formula & space group & theory & result \\
\hline
Mo$_{2}$ReAlSi$_{3}$B$_{2}$ & Amm2 & r²SCAN & theoretical density 8.00 g/cc; atomization energy per atom 5.76 eV per atom; total DOS at the Fermi energy 0.395 per eV per atom \\
Ca$_{8}$Sb$_{4}$H$_{2}$O & I4/mmm & r²SCAN & theoretical density 3.78 g/cc; atomization energy per atom 3.72 eV per atom \\